* bare θ-TaN(0001), ending in Ta, ordered monolayer of the amine C10H6F17N (R-NH2 → RNH2*, R = 1H,1H,2H,2H-perfluorodecyl): BEEF-vdW on rev-vdW-DF2 geometries (remark: not checked against measurements; the uncoated surface has a lower, rebuilt form; a small difference, which magnifies errors) reaction energy per added molecule (on going from 2.69 to 3.36 per nm², negative if favourable) -2.7 eV, reaction energy per added molecule (on going from 3.36 to 3.84 per nm², negative if favourable) -1.4 eV
* clean InP(110) slab, reaction H2O(g) → OH* + H* (dissociative adsorption; OH goes to the In atom and H to the P atom) at two bonded surface atoms (bare In and bare P), computational cell spanning 1.47 nm^2: r2SCAN+rVV10 (remark: this method missed its lab check on barriers) activation barrier (from the adsorbed state) 1.42 eV, transition-state energy (relative to the separated reactants) 0.43 eV, reverse barrier (from an intermediate) 0.16 eV
* pristine (110) facet of Ta, ordered monolayer of the thiol C11H24OS (R-SH → RS* + ½ H2, R = 11-hydroxyundecyl): r2SCAN+rVV10 on rev-vdW-DF2 geometries (remark: not checked against measurements; a small difference, which magnifies errors) reaction energy per added molecule (on going from 3.72 to 4.35 per nm², negative if favourable) -3.0 eV, reaction energy per added molecule (on going from 4.35 to 5.21 per nm², negative if favourable) -3.8 eV
* reaction Si(CH3)2(NH2)-NHSiH3 + HO2⁻ (aq, Si-N cleavage, anion O-O bond kept, SiCN cluster model), 3 additional explicit water molecules, 1 M etchant, associative mechanism: PBE0-D3(BJ)/SMD//B3LYP-D4 (remark: this method missed its lab check) Gibbs energy of the reactant complex relative to the separated reactants (25 °C) 8.2 kJ/mol, Gibbs energy of the first transition state relative to the separated reactants (Si-O forms, 25 °C) 66.3 kJ/mol, Gibbs energy of the intermediate relative to the separated reactants (adduct, 25 °C) 54.7 kJ/mol, Gibbs energy of the second transition state relative to the separated reactants (Si-N breaks and H transfer, 25 °C) 76.0 kJ/mol, Gibbs energy of the product complex relative to the separated reactants (25 °C) -0.5 kJ/mol
* O interstitial near the amorphous SiO2/amorphous InGaZnO4 interface, 1.8 Å inside a-SiO2 from interface 1, Si coordination number 2 (q = +2) and 2 (q = -2): DFT-r2SCAN (remark: one site in one model; includes a wider rearrangement of the stack; the defect moves or rebonds away from this site; not converged with the cell's size; the same calculation in HSE06 missed its lab check) effective correlation energy U (charge 0) 1.12 eV
* Ge dangling bond backed by Si_2Ge, with added O, in the interface region of SiO2 on a strain-relaxed Si0.5Ge0.5(001) substrate, depth in Si0.5Ge0.5 = 0.9 Å, relative to interface 1: HISS (remark: one site in one model; the site was built around H, so may be tight; a lower structure may be missing; the passivant also bonds to other atoms; its rebonding leaves an atom further out short of a bond; not checked against measurements) binding energy (positive if bound) relative to a free O atom (charge +1 before and after) 6.60 eV, binding energy (positive if bound) relative to a free O atom (charge 0 before and after) 6.13 eV, binding energy (positive if bound) relative to a free O atom (charge -1 before and after) 5.65 eV, binding energy (positive if bound) relative to a free O atom (Fermi level at the VBM of Si0.5Ge0.5) 6.28 eV, binding energy (positive if bound) relative to a free O atom (Fermi level at mid-gap of Si0.5Ge0.5) 6.13 eV, binding energy (positive if bound) relative to a free O atom (Fermi level at the CBM of Si0.5Ge0.5) 5.65 eV
* saturated AlN(10-10) with one Al–NH2 bond per topmost Al and one N–H bond per topmost N, band of the Al-N stretch of NH bonded to Al and Hf (mixed with the bend of NH bonded to Al and Hf; twist of NH2 bonded to Al and Hf; one mode per cell) at the reacting site before the step N-H* + N-Hf(NH2)3* → (N)2Hf(NH2)2* + NH3 (earlier: HfCl4 binds at N-H and loses Cl as HCl, then NH3 replaces the grafted group's Cl with NH2, releasing HCl (three times)), slab model with a cell area of 0.9 nm²: rev-vdW-DF2 (remark: not checked against measurements) infrared intensity (per cell, field normal to the surface) 47 km/mol
* the reaction Ru(acac)2(CO)2* → Ru(CH3C(O)CHC(CH2)O)(acac)(CO)2* + H* on Ru(10-15) precovered with 5.9 CO per nm², 1.69 nm² cell, acac: acetylacetonate: rev-vdW-DF2 C-H distance in the transition state (breaking bond) 1.50 Å, magnitude of the transition state's imaginary frequency (rigid slab) 927 cm-1, net Bader charge on the adsorbate in the transition state -0.97 e, zero-point correction to the forward barrier -0.20 eV
* hexagonal lanthanum oxide (space group P-3m1), interstitial O complexed with a substitutional Zr impurity at the La site, most stable configuration of each charge state: DD-r2SCAN (remark: the supercell may bias an open shell's anisotropy; not checked against measurements) lowest principal value of the elastic dipole (positive if it expands the crystal) (charge +2, Fermi level at the valence band top) -1.7 eV, middle principal value of the elastic dipole (positive if it expands the crystal) (charge +2, Fermi level at the valence band top) 2.1 eV, highest principal value of the elastic dipole (positive if it expands the crystal) (charge +2, Fermi level at the valence band top) 8.0 eV
* gas-phase reaction MoCp2 + Si(NH2)(OSiH3)3 → MoH(NHSi(OSiH3)3)Cp2, second reactant: a molecular model of an amino group on oxide; surface modeled: silicon oxynitride: ωB97M-V//ωB97X-D3(BJ) (remark: not checked against measurements) reaction enthalpy at 298 K -84.8 kJ/mol, Gibbs energy of reaction at 100 °C and 1 bar 3.6 kJ/mol, Gibbs energy of reaction at 200 °C and 1 bar 27.1 kJ/mol, Gibbs energy of reaction at 300 °C and 1 bar 50.3 kJ/mol, Gibbs energy of reaction at 400 °C and 1 bar 73.3 kJ/mol
* adsorbate-free m-ZrO2(-111), ligand transfer O* + COF2 → O-COF* + F*, which hands F to a top Zr atom (originally bonded to 6 O), in-plane supercell area: 1.33 nm2: transition-state theory on ωB97M-V//r2SCAN+rVV10 (remark: not checked against measurements; a higher saddle may lie on the way; a lower path may exist; the ligand ends on another atom; the saddle covers only a later part of the step) log10 of the rate constant of crossing the barrier in s⁻¹ (from the adsorbed state, 150 °C) 10.2, log10 of the rate constant of crossing the barrier in s⁻¹ (from the adsorbed state, 250 °C) 10.5, log10 of the rate constant of crossing the barrier in s⁻¹ (from the adsorbed state, 350 °C) 10.8
* cubic titanium nitride (TiN) (space group Fm-3m), Cr interstitial defect: RPBE on r2SCAN geometries (remark: not checked against measurements) solution energy (against bulk Cr) 7.21 eV
* gaseous Nb(iPr)Cl4, name: tetrachloro(isopropyl)niobium: binary-encounter-Bethe (BEB) theory on G0W0 levels//ωB97X-D3(BJ) (remark: not checked against measurements) total electron-impact ionization cross section at 100 eV 26.2 Å², total electron-impact ionization cross section at 200 eV 20.3 Å², total electron-impact ionization cross section at 500 eV 11.7 Å², total electron-impact ionization cross section at 1000 eV 7.03 Å²
* single Ir adatom supported on a WS2 monolayer sheet: transition-state theory on PBEsol with r2SCAN+rVV10's prefactor (remark: the same calculation in r2SCAN+rVV10 missed its lab check on barriers) rate per path of hopping in the easiest direction (25 °C) 1.2e-11 s⁻¹, rate per path of hopping in the easiest direction (100 °C) 7.8e-07 s⁻¹, rate per path of hopping in the easiest direction (250 °C) 0.24 s⁻¹, rate per path of hopping in the easiest direction (400 °C) 260 s⁻¹
* Ge(100)-(2×1) bearing one H and one SH per dimer, with the SH groups lined up along one side of the row, etch step (*Ge)2(*GeH)Ge(SH) + HBr(g) → (*Ge)2GeBr(SH) + *GeH2 (HBr breaking the Ge-Ge dimer bond), site Ge with starting Ge–S and Ge–Ge distances of 2.26 and 2.45, 2.46, 2.50 Å, cell 1.28 nm²: r2SCAN+rVV10 (remark: not checked against measurements) adsorption energy before reaction (negative if bound) -0.36 eV, reaction energy (from the separated reactants to the product) -0.08 eV, reaction energy (from the separated reactants to the product, at the best site found) -0.52 eV
* wurtzite gallium nitride, substitutional Sn impurity at the Ga site complexed with a substitutional Cd impurity at the Ga site, charge +1, spin 1/2, about Cs symmetry, nucleus: Ga with 4 N at 1.93 to 1.95 Å, 1.95 Å from the atom with the most spin: r2SCAN on HSE06 geometries quadrupole coupling eQVzz/h of ⁶⁹Ga 11.4 MHz, net spin on the atom (in its Voronoi cell) -0.004 electrons